Simulation summary

formula  case  functional  remark  ETS(covered) − ETS(clean), both relative to the gas phase [eV]
bond-breaking step RuO2* → RuO* + O* on carbon-precovered ruthenium (0001), 3.9 C nm⁻²  1.02 nm² surface supercell  rev-vdW-DF2  this method missed its lab check on clean surfaces' barriers; the search may have missed a lower arrangement of the layer; the clean surface was searched harder than the layer  0.52
the reaction HCOOH* → HCO* + OH* on Mo(110) precovered with 7.1 F per nm²  1.12 nm² cell  RPBE//rev-vdW-DF2  the barrier may be too high, as the path starts above the reactants' lowest state; the layer rearranges into a higher form than its reference, and a lower one may exist  0.85